Crystal & System & Functional & Remark & Result \\
\hline
the reaction Rh(acac)(CO)2* → Rh(CH3C(O)CHC(CH2)O)(CO)2* + H* on Rh(211) precovered with 7.9 O per nm² & 1.78 nm² cell, acac: acetylacetonate & r²SCAN+rVV10//rev-vdW-DF2 & the same calculation in rev-vdW-DF2 missed its lab check on clean surfaces' barriers; the surface itself rearranges; the layer rearranges into a higher form than its reference, and a lower one may exist; the slab's lower magnetic state isn't used & activation barrier from the adsorbed reactant 0.91 eV \\
elementary step SiI3CH3* → SiI2CH3* + I* at the Si/Ti-terminated (0001) surface of Ti5Si3 & - & rev-vdW-DF2 & this method missed its lab check; the program warned about an electronic state; it probably has a faster way to split; DFT didn't follow the whole path & activation barrier from the adsorbed reactant 0.19 eV; energy of the transition state relative to the gas-phase reactant -1.62 eV \\
reaction MeCpH* → (MeCp)* + H* on Hf/N-terminated HfN(100) & MeCpH: 1-methylcyclopentadiene & optB88-vdW//rev-vdW-DF2 & the same calculation in rev-vdW-DF2 missed its lab check & activation barrier from the adsorbed reactant 0.66 eV; energy of the transition state relative to the gas-phase reactant -1.22 eV \\
reaction TiCpCl3* → Ti(cyclo[CCHCHCHCH])Cl3* + H* on Si-terminated C54-TiSi2(111) precovered with 3.7 N(CH3)2 per nm² & A = 1.36 nm² & RPBE//rev-vdW-DF2 & the layer rearranges into a higher form than its reference, and a lower one may exist; the reactant is unbound in this method, so this means little & activation barrier from the adsorbed reactant 3.52 eV \\
the reaction CH3Br* → CH3* + Br* on Si-terminated Mo5Si3(110) & - & RPBE//rev-vdW-DF2 & the reactant is unbound in this method, so this means little & activation barrier from the adsorbed reactant 0.30 eV \\
the reaction Ru(Me-amd)2(CO)2* → Ru(Me-amd)2(CO)* + CO* on Ru(0001) precovered with 15.7 Zn per nm² & 1.59 nm² cell, Me-amd: N,N'-dimethylacetamidinate & r²SCAN+rVV10//rev-vdW-DF2 & the same calculation in rev-vdW-DF2 missed its lab check on clean surfaces' barriers & activation barrier from the adsorbed reactant 0.94 eV; energy of the transition state relative to the gas-phase reactant 0.17 eV \\
the reaction Cu(Cp)* → Cu* + (Cp)* on Al/Cu-terminated η2-CuAl(001) (axes b < c < a) & - & r²SCAN+rVV10//rev-vdW-DF2 & the same calculation in rev-vdW-DF2 missed its lab check & activation barrier from the adsorbed reactant 0.76 eV \\
CH2NH2* → CH2NH* + H* on the Al-terminated Ni2Al3(10-11) surface & - & rev-vdW-DF2 & this method missed its lab check & activation barrier from the adsorbed reactant 1.04 eV \\
reaction Ir(CH2CHCHCH2)(Cp)* → Ir(Cp)* + CH2CHCHCH2* on Ir(211) precovered with 7.7 O per nm² & A = 1.82 nm² & r²SCAN+rVV10//rev-vdW-DF2 & the same calculation in rev-vdW-DF2 missed its lab check on clean surfaces' barriers & activation barrier from the adsorbed reactant 0.74 eV; energy of the transition state relative to the gas-phase reactant -2.30 eV; energy of the transition state less that on the clean surface, both relative to the gas 2.65 eV \\
reaction Al(CH3)2Cl* → Al(CH3)2* + Cl* on Al-terminated RuAl(100) precovered with 1.9 tmm per nm² & 1.07 nm² cell, tmm: trimethylenemethane & rev-vdW-DF2 & this method missed its lab check on clean surfaces' barriers; the barrier may be too high, as the path starts above the reactants' lowest state; the program warned about an electronic state & activation barrier from the adsorbed reactant 0.73 eV; energy of the transition state relative to the gas-phase reactant -1.06 eV; energy of the transition state less that on the clean surface, both relative to the gas 0.18 eV \\
the reaction Cu(P(CH3)3)(acac)* → Cu(acac)* + P(CH3)3* on Al-terminated θ-CuAl2(001) precovered with 16.4 H per nm² & 1.83 nm² cell, acac: acetylacetonate & RPBE//rev-vdW-DF2 & the surface itself rearranges; a bond is so stretched that an adsorbate may be little more than its pieces; the layer rearranges into a higher form than its reference, and a lower one may exist; an adsorbed state may be short-lived; it may split as it lands; the saddle has no imaginary mode on a rigid slab; may include a further rebuilding of the surface; the reactant is unbound in this method, so this means little & activation barrier from the adsorbed reactant 1.08 eV \\
transfer of H from adsorbed Mo(N(CH3)2)4 to the surface, giving Mo(CH3NCH2)(N(CH3)2)3* and H*, on Mo(110) carrying 9.1 NH per nm² & A = 1.75 nm² & rev-vdW-DF2 & this method missed its lab check on clean surfaces' barriers; the layer rearranges into a higher form than its reference, and a lower one may exist; the layer has a lower arrangement that the search missed & activation barrier from the adsorbed reactant 0.45 eV \\